Simulation summary

With HSE06 on r2SCAN geometries, we obtain for an In atom (bonded to 5 O and 1 H; to 6 O without the defect; 1.89 Å from the defect) at an O vacancy holding one H (charge -1; as H on metal; the missing O was bonded to 1 In, 1 Ga and 2 Zn; nearest metals Zn at 1.4 Å, Ga at 1.6 Å, Zn at 2.3 Å, In at 2.4 Å and Ga at 3.4 Å) in a-In–Ga–Zn–O with cation ratio In:Ga:Zn = 1:3:2 (remark: such values missed their lab check, which had only other elements; a learned potential made the glass; it may ionize in a larger cell; metals trap two of the electrons, and in HSE06 such forms are almost never as stable as charge +1) a quadrupole coupling C_Q of ¹¹⁵In of -165 MHz.
Calculations on interstitial Mo in diamond cubic Si (Fd-3m) (in its lowest form at each charge) with HSE06 yield a change in formation energy at a hydrostatic volume change of -1.5% (charge +1, Fermi level at the valence band top) of 48 meV, a change in formation energy at a hydrostatic volume change of +1.5% (charge +1, Fermi level at the valence band top) of -44 meV, a change in formation energy at -2% biaxial strain in the (001) plane in the most favourable orientation (charge +1, Fermi level at the valence band top) of 177 meV, a change in formation energy at +2% biaxial strain in the (001) plane in the most favourable orientation (charge +1, Fermi level at the valence band top) of 97 meV, a change in formation energy at -1% strain under uniaxial stress along [110] in the most favourable orientation (charge +1, Fermi level at the valence band top) of 90 meV and a change in formation energy at +1% strain under uniaxial stress along [110] in the most favourable orientation (charge +1, Fermi level at the valence band top) of 19 meV.
Calculations on an O atom (neighbours Zn at 1.84 Å (which has 3 O), Zn at 1.97 Å (4 O), Zn at 1.98 Å (5 O); 3.31 Å from the defect) at an O vacancy (charge +1; the missing O was bonded to 2 In and 2 Zn; nearest metals Zn at 2.0 Å, In at 2.1 Å, In at 2.3 Å, Zn at 2.4 Å and In at 3.2 Å) in a-In–Ga–Zn–O with cation ratio In:Ga:Zn = 1:1:2 with r²SCAN (remark: not checked against measurements; a learned potential made the glass; this form is never the stable one in HSE06) yield an isotropic ¹⁷O hyperfine coupling of -26.3 MHz, a principal ¹⁷O hyperfine value (smallest in size) of -16.3 MHz, a principal ¹⁷O hyperfine value (middle in size) of -16.6 MHz and a principal ¹⁷O hyperfine value (largest in size) of -46.0 MHz.
With r²SCAN, we obtain for interstitial O in a stack of monoclinic HfO2(010) between Mo(110) electrodes with 5.6 more O per nm² (d = 1.3 Å from the electrode's outermost plane, interface 1, 9.4×10¹³ cm^-2) (remark: one site in one model) a number of Bader electrons that the electrode gains from the defect of -0.95, a length of the O atom's shortest bond, to Hf of 1.97 Å and a Bader charge of the O atom of -1.22 e.
With PBEsol on r2SCAN+rVV10 geometries, we obtain for a short-circuited NbN(111)/Zn$_{0.67}$Mg$_{0.33}$O(0001)/NbN(111) capacitor with a wurtzite film and Nb-terminated electrodes (film thickness 8 cation layers, ordered zigzag chains of the minor cation, B1-NbN constrained to the film's in-plane lattice, one domain) (remark: the same calculation in HSE06 missed its lab check; an interface reacted; carriers spilled into the film in r2SCAN+rVV10, so barriers and fields reflect a pinned band edge, not the interface) an electron barrier (interface that the polarization points away from) of -0.22 eV, an electron barrier (interface that the polarization points toward) of -0.88 eV, a hole barrier (interface that the polarization points away from) of 1.87 eV and a hole barrier (interface that the polarization points toward) of 2.52 eV.
With TASK, we obtain for interstitial-type O defect near the boundary of non-crystalline HfO$_{2}$ on non-crystalline InGaZn$_{4}$O$_{7}$ (3.3 Å into the amorphous InGaZn4O7 from interface 1, bonded to 1 O + 2 Zn at charge 0, bonded to 1 Hf + 3 Zn at charge -2) (remark: one site in one model; includes a wider rearrangement of the stack; the defect moves or rebonds away from this site; not converged with the cell's size; its depth differs with its charge; the same calculation in HSE06 missed its lab check) an effective correlation energy U (charge -1) of -0.30 eV.
With GGA-PBEsol, we obtain for an isolated C adatom on Ti(0001) (remark: the program warned about an electronic state) a distance to the nearest Ti atom (at the easiest hop's saddle) of 1.95 Å, a height above the clean surface's outermost atom (at the easiest hop's saddle) of 0.94 Å and a magnitude of its Hirshfeld spin moment (at the easiest hop's saddle) of 0.00 μB.
With optB88-vdW//rev-vdW-DF2, we obtain for CHCO(ads) → CH(ads) + CO(ads) on W(110) (remark: the same calculation in rev-vdW-DF2 missed its lab check) an activation barrier from the adsorbed reactant of 0.79 eV.
With transition-state theory on RPBE with r2SCAN+rVV10's prefactor, we obtain for a single Mo adatom at a close-packed step on vicinal Ir(100) (remark: the same calculation in r2SCAN+rVV10 missed its lab check on barriers; the prefactor is assumed, and may be tenfold off) a rate per path of descending the step by exchange (25 °C) of 3e-05 s⁻¹, a rate per path of descending the step by exchange (100 °C) of 0.083 s⁻¹, a rate per path of descending the step by exchange (250 °C) of 680 s⁻¹ and a rate per path of descending the step by exchange (400 °C) of 100000 s⁻¹.
Calculations on La$_{3}$Pd$_{5}$Si (No. 74) (geometry optimized at the r²SCAN level, axis convention a < c < b) with r2SCAN + Boltzmann transport with a constant relaxation time (remark: this method missed its lab check on Hall coefficients for a constant mean free path) yield an ordinary weak-field Hall coefficient at 295 K (negative if electron-like) (field along a) of -14.5 ×10⁻¹⁰ m³/C, an ordinary weak-field Hall coefficient at 295 K (negative if electron-like) (field along b) of -6.33 ×10⁻¹⁰ m³/C, an ordinary weak-field Hall coefficient at 295 K (negative if electron-like) (field along c) of -9.15 ×10⁻¹⁰ m³/C and an ordinary weak-field Hall coefficient at 295 K (negative if electron-like) (averaged over directions) of -9.99 ×10⁻¹⁰ m³/C.
Calculations on an In atom (bonded to 6 O; 3.05 Å from the defect) at interstitial H (charge +1; as a hydroxyl; nearest metals Zn at 2.4 Å, In at 2.5 Å, In at 2.8 Å, In at 3.0 Å and In at 3.1 Å) in a-In–Ga–Zn–O with cation ratio In:Ga:Zn = 5:1:3 with HSE06 on r2SCAN geometries (remark: such values missed their lab check, which had only other elements; a learned potential made the glass) yield a quadrupole coupling C_Q of ¹¹⁵In of -135 MHz.
Calculations on a single Mo adatom on the Cu(100) surface alloy with 25 at.% Pd in the outermost layer with r2SCAN+rVV10 (remark: this method missed its lab check on metal adatoms; the added element's arrangement is assumed) yield an adsorption energy from the free atom (negative if bound) of -2.747 eV.
With r²SCAN, we obtain for an O atom (bonded to 3 In and 1 Zn; 3.07 Å from the defect) at an O vacancy holding two H (charge 0; as two H on metals; the missing O was bonded to 2 In and 2 Zn; nearest metals Zn at 1.8 Å, Zn at 2.0 Å, In at 2.2 Å, Ga at 3.4 Å and Ga at 3.5 Å) in amorphous phase of InGaZnO$_{4}$ (270 K/ps quench) (remark: not checked against measurements; a learned potential made the glass; includes a lasting rearrangement of the glass; with the core hole its sign may differ) an initial-state O 1s binding-energy shift (relative to its element's mean in the defect-free film) of 0.10 eV and an initial-state O 1s binding-energy shift (relative to the same atom without the defect) of -0.08 eV.
With r2SCAN+rVV10, we obtain for the etch step (*O)2SiF2 + HF(g) + H2O(g) → (*O)SiF3 + *OH + H2O(g) (HF breaking the Si-O back bond, with H2O as the proton's relay) on amorphous SiO2 with 4.1 F per nm² (at the Si that starts bonded to F at 1.56, F at 1.58, O at 1.60 and O at 1.61 Å, whose 1.61 Å bond breaks, 1.45 nm² cell) (remark: one patch of a glass that a learned potential made; one site of one small amorphous model; the surface is metastable, as it has a lower form) a change in the cell's outward dipole (after the step, with any gaseous product gone, from the surface before the step) of 0.09 e Å.
Calculations on (0001)-oriented wurtzite Al$_{0.75}$Y$_{0.25}$N between shorted (111)-oriented copper electrodes (monodomain ferroelectric 8 cation layers thick, fcc Cu strained to be commensurate with it, less abundant cation ordered into zigzag chains, sharp interfaces) with r2SCAN+rVV10 (remark: the same calculation in HSE06 missed its lab check) yield an electron barrier (interface that the polarization points away from) of 1.53 eV, an electron barrier (interface that the polarization points toward) of 1.64 eV, a hole barrier (interface that the polarization points away from) of 1.76 eV and a hole barrier (interface that the polarization points toward) of 1.65 eV.
Calculations on F trapped at a vacancy of Cu in CuAl2 (I4/mcm) (F next to 2 Al) with r²SCAN (remark: not checked against measurements; a site further from the vacancy may bind it more) yield a binding energy of interstitial F to the vacancy (positive if they attract, without zero-point energy) of -0.07 eV and a binding energy of interstitial F to the vacancy (positive if they attract, with zero-point energy) of -0.07 eV.
Calculations on a nitrogen-on-oxygen substitution neighboring a hydrogen interstitial defect in monoclinic hafnia (3-fold Hf-coordinated O site, mean distance 2.08 Å, total magnetic moment 1 μB for q = +3 and 0 μB for q = +2, metastable configuration for q = +2) with DD-r2SCAN (remark: one charge is never the lowest (negative U); it has rearranged away from the named sites; the pair isn't bound at some charges; the host also self-traps holes; from an extrapolated curve; such barriers missed their lab check, and real ones can be far lower) yield a classical capture barrier from the configuration-coordinate curves (hole capture at charge +2) of 0.07 eV.
With scalar-relativistic Hartree-Fock, we obtain for a neutral F atom interacting with a neutral Kr atom in vacuum (lowest state found, classical two-body scattering using the repulsive portion of V(R), COM collision energy) (remark: not checked against measurements) a momentum-transfer cross section (at 100 eV) of 2.72 Å², a momentum-transfer cross section (at 300 eV) of 1.65 Å², a momentum-transfer cross section (at 1000 eV) of 0.796 Å² and a momentum-transfer cross section (at 3000 eV) of 0.356 Å².
Calculations on one additional H atom incorporated in an amorphous Pd$_{78}$Cu$_{6}$Si$_{16}$ matrix (average over simulation cells, without tunneling correction) with RPBE + harmonic transition-state theory on rescaled r2SCAN geometries and vibrations (remark: the same calculation in r2SCAN missed its lab check on diffusion barriers; for H in metallic glasses such barriers are mostly above the measured ones; leaves out a cell whose lowest site has an imaginary mode; a learned potential made the glass; may be off by several orders of magnitude) yield a log10 of the diffusivity in m²/s (25 °C) of -12.6, a log10 of the diffusivity in m²/s (100 °C) of -11.4 and a log10 of the diffusivity in m²/s (400 °C) of -9.3.
Calculations on gaseous P(NMe2) (name: (dimethylamido)phosphorus) with PBE0-D3(BJ)//ωB97X-D3(BJ) (remark: not checked against measurements) yield a vertical ionization energy of 6.92 eV, an adiabatic ionization energy of 6.87 eV, a vertical electron affinity of 0.47 eV, an adiabatic electron affinity of 0.65 eV and an anion vertical detachment energy of 0.71 eV.
Calculations on a Zn atom (bonded to 4 O at 1.91 to 2.12 Å) in amorphous In-Ga-Zn oxide (In:Ga:Zn = 2:2:1) (defect-free, quenched sample 3) with r2SCAN with semicore states (remark: such values missed their lab check; a learned potential made the glass) yield a quadrupole coupling C_Q of ⁶⁷Zn of 21.8 MHz.
With HSE06 ΔSCF on r2SCAN+rVV10 geometries, we obtain for a surface Al atom (bonded to 3 O; 0.5 Å below the surface's top heavy atom) of bare amorphous Al2O3 (remark: one small patch, and a learned potential made the glass; its calibration, in a metal, may not carry over) a core-level Al 2p3/2 binding energy (from the vacuum level, calibrated to one measured line) of 79.98 eV.
Calculations on one Nb atom on free-standing monolayer GaS with one S vacancy in the upper face with r2SCAN+rVV10 (remark: not checked against measurements; the atom pulls one of the sheet's from its place; a trap on the path costs more to leave; from below, a trap on the path costs more to leave; leaving the opening costs more) yield a barrier to pass through the sheet from where it lands (from above) of 1.99 eV and a barrier to pass through the sheet from where it lands (from below) of 1.76 eV.
With a collision-limit estimate on CCSD(T)//PBE0-D3(BJ), we obtain for the gas-phase reaction SnF4 → SnF3 + F (remark: not checked against measurements) a log10 of an upper bound on the high-pressure rate constant in s⁻¹ (200 °C) of -31.8, a log10 of an upper bound on the high-pressure rate constant in s⁻¹ (300 °C) of -23.2 and a log10 of an upper bound on the high-pressure rate constant in s⁻¹ (400 °C) of -17.1.